First-principles data

Crystal, Symmetry, Case, Theory, Cubic force at classical thermal amplitudes (% of harmonic), Percentage contribution of four-phonon processes to the scattering of heat-carrying phonons, Coherence contribution to lattice thermal conductivity in percent
scandium tungsten oxide Sc6WO12, R-3, at 600 K, r²SCAN, 21, 14, 34